Calculated properties

bare C54-TiSi2(001), surface Ti atom (bonded to 7 Si, and to O and N of the adsorbate; 0.1 Å above the adsorbate-free surface's top heavy atom) beside intact adsorbed N2O, coverage 0.64 per nm²; r2SCAN ΔSCF on r2SCAN+rVV10 geometries (remark: its lab check passed, but had no case like this; the thin slab distorts; the surface is metastable, as it has a lower form; at best metastable, as a reacted form is lower); Ti 2p3/2 binding energy shift relative to the substrate peak: 0.76 eV; Ti 2p3/2 initial-state shift vs. the substrate line: 0.95 eV; final-state contribution to the Ti 2p3/2 core-level shift relative to the substrate peak: -0.19 eV
bare TiN(100), surface Ti atom (bonded to 5 N, and to O of the adsorbate; 0.1 Å below the adsorbate-free surface's top heavy atom) beside intact adsorbed HCOOH, coverage 0.86 per nm²; PBEsol ΔSCF on r2SCAN+rVV10 geometries (remark: its lab check passed, but had no case like this; at best metastable, as a reacted form is lower); Ti 2p3/2 binding energy shift relative to the substrate peak: 0.15 eV